DFT results

Task: estimate the r²SCAN+DMFT at 600 K with a fixed double counting result for Co2TaZn (space group Fm-3m) (double counting: fixed, kelvin: 600).
Answer: proportion of states on the magnetic ions at the poorer edge of the DMFT band gap, defined as 0 if the gap is absent or set by a broad band 0.00 %

Q: What does PBEsol give for P4Ta3V (space group Pmm2)?
A: The shear modulus of elasticity is 126 GPa and the Young's modulus (Y) is 315 GPa.

In experiments on GeSe (Pnma), the formation enthalpy is -50.3 kJ/mol (298.15 K, fluorine combustion calorimetry).
Task: estimate the r²SCAN+rVV10 result for germanium selenide (GeSe) (space group P2_13).
Answer: enthalpy of formation -0.18 eV per atom

Task: estimate the HSE06 result for B2Be2O5 (space group Cmc2_1).
Answer: calculated direct band gap 9.79 eV, density ρ 3.10 g/cc and energy above the convex hull of competing phases 70 meV per atom

Q: What does r2SCAN give for an Ag interstitial defect in LuMoO12P3 (space group P2_1/c)?
A: The single-atom silver binding energy in the host is -0.32 eV, the V(host + one Ag atom) − V(host) is 9.5 Å^3 and the ΔM_tot of the cell on adding one Ag atom is 1 μB.

Task: estimate the r²SCAN+rVV10 result for Hf2TeS3 (space group R-3m).
Answer: compression modulus 48 GPa

Task: estimate the HSE06 result for Ca2AsI (space group R-3m).
Answer: calculated band gap Eg 2.18 eV

Task: estimate the r2SCAN result for Be2Sn3Se3S3Cl4 (space group P-1) (no spin).
Answer: enthalpy of formation -0.91 eV per atom

Task: estimate the HSE06 result for BaLa3S4 (space group P6_3/mmc).
Answer: calculated band gap Eg 0.00 eV

Task: estimate the r2SCAN result for ordered Ga0.5Al0.5As (space group Pmc2_1).
Answer: shear modulus of elasticity 45 GPa and Young's modulus (Y) 113 GPa

Q: What does r2SCAN give for Ti2Rh6B (space group Fm-3m)?
A: The enthalpy of formation is -0.73 eV per atom.

Task: estimate the r2SCAN result for BaOSi2Zr2 (space group Pmmn).
Answer: calculated band gap Eg 0.00 eV